First-principles data

compound, case, theory, remark, excess normal force per unit width per face along the 6.79 Å cell edge (positive in tension) [N/m], excess stress per surface transverse to the 6.79 Å cell edge (positive values tensile) [N/m], excess shear stress abs(σ12) per slab surface (axis 1 along the 6.79 Å lattice vector) [N/m]
a free-standing (111) film of 5 cation layers cut from cubic P-43m ZrO2, "at -6% biaxial strain, bare, held to its symmetry", r2SCAN+rVV10, not checked against measurements; includes the effect of the field from its faces' net charge; keeps its phase only while its symmetry is held, 2.41, 2.39, 0.02